Computed values

## SrTaP2O8 (C2/m)
r2SCAN results
density ρ: 4.668 g/cm³
average nearest-neighbor distance: 1.655 angstrom
lattice parameter a: 8.239 angstrom
unit-cell edge length b: 5.291 angstrom
lattice parameter c: 7.499 angstrom
lattice angle β of the conventional cell: 93.63 degrees

## ScInSe2 (P63/mmc)
r2SCAN results
density ρ: 5.195 g/cm³
average nearest-neighbor distance: 2.851 angstrom
lattice parameter a: 3.905 angstrom
lattice parameter c: 15.38 angstrom
Se-site bond length averaged over the 3 nearest neighbours: 2.724 angstrom

## Ca5Pd (P-62m)
r2SCAN results
density ρ: 2.530 g/cm³
average nearest-neighbor distance: 3.389 angstrom
lattice parameter a: 6.587 angstrom
lattice parameter c: 5.359 angstrom
Ca-site bond length averaged over the 12 nearest neighbours: 3.658 angstrom

## YLa (P-6m2)
r2SCAN results
density ρ: 5.307 g/cm³
average nearest-neighbor distance: 3.650 angstrom
lattice parameter a: 3.740 angstrom
lattice parameter c: 5.885 angstrom
Y-site bond length averaged over the 12 nearest neighbours: 3.695 angstrom

## FeAl2Si (P63/mmc)
r2SCAN results
density ρ: 4.364 g/cm³
average nearest-neighbor distance: 2.417 angstrom
lattice parameter a: 3.975 angstrom
lattice parameter c: 7.670 angstrom
Fe-site bond length averaged over the 3 nearest neighbours: 2.295 angstrom

## Sc3LiIn3Si2 (P-62m)
r2SCAN results
density ρ: 5.172 g/cm³
average nearest-neighbor distance: 2.768 angstrom
lattice parameter a: 7.137 angstrom
lattice parameter c: 3.948 angstrom
Li-site bond length averaged over the 9 nearest neighbours: 2.764 angstrom

## NbVRuC (P-3m1)
r2SCAN results
density ρ: 8.466 g/cm³
average nearest-neighbor distance: 2.235 angstrom
lattice parameter a: 2.968 angstrom
lattice parameter c: 13.21 angstrom
Nb-site bond length averaged over the 3 nearest neighbours: 2.148 angstrom

## AgBS2 (I-42d)
r2SCAN results
density ρ: 4.703 g/cm³
average nearest-neighbor distance: 2.101 angstrom
lattice parameter a: 5.498 angstrom
lattice parameter c: 8.542 angstrom
average distance between Ag and its 4 nearest neighbours: 2.553 angstrom

## La3Sn2Ga (P-3m1)
PBEsol results
density ρ: 7.010 g/cm³
average nearest-neighbor distance: 3.286 angstrom
lattice parameter a: 5.471 angstrom
lattice parameter c: 6.615 angstrom
Sn-site bond length averaged over the 14 nearest neighbours: 3.570 angstrom

## Zr2Hf2CoIrSi4 (C222)
r2SCAN results
density ρ: 8.861 g/cm³
average nearest-neighbor distance: 2.517 angstrom
lattice parameter a: 5.532 angstrom
unit-cell edge length b: 11.08 angstrom
lattice parameter c: 5.519 angstrom
Hf-site bond length averaged over the 8 nearest neighbours: 2.656 angstrom

## CsBeAs (P63/mmc)
r2SCAN results
density ρ: 4.541 g/cm³
average nearest-neighbor distance: 2.755 angstrom
lattice parameter a: 3.915 angstrom
lattice parameter c: 11.95 angstrom
closest interatomic contact involving beryllium: 2.260 angstrom

## Ba2CdBi2 (Cmc21)
r2SCAN results
density ρ: 6.628 g/cm³
average nearest-neighbor distance: 3.225 angstrom
lattice parameter a: 5.029 angstrom
unit-cell edge length b: 18.74 angstrom
lattice parameter c: 8.560 angstrom
average distance between Cd and its 4 nearest neighbours: 3.076 angstrom

## La6Sb2Bi3As (C2)
r2SCAN results
density ρ: 7.001 g/cm³
average nearest-neighbor distance: 3.216 angstrom
lattice parameter a: 8.029 angstrom
unit-cell edge length b: 13.90 angstrom
lattice parameter c: 8.021 angstrom
lattice angle β of the conventional cell: 109.5 degrees

## ordered Hg0.25Cd0.75Te (Amm2)
r2SCAN results
density ρ: 6.162 g/cm³
average nearest-neighbor distance: 2.839 angstrom
lattice parameter a: 4.644 angstrom
unit-cell edge length b: 9.279 angstrom
lattice parameter c: 13.11 angstrom
Hg-site bond length averaged over the 4 nearest neighbours: 2.848 angstrom

## HfNb3Ti2N6 (P3m1)
r2SCAN results
density ρ: 8.443 g/cm³
average nearest-neighbor distance: 2.175 angstrom
lattice parameter a: 2.988 angstrom
lattice parameter c: 16.20 angstrom
Ti-site bond length averaged over the 6 nearest neighbours: 2.159 angstrom

## PtTeS (P3m1)
r²SCAN+D3(BJ) results
density ρ: 9.427 g/cm³
average nearest-neighbor distance: 2.540 angstrom
average distance between S and its 3 nearest neighbours: 2.499 angstrom
average distance between Te and its 3 nearest neighbours: 2.622 angstrom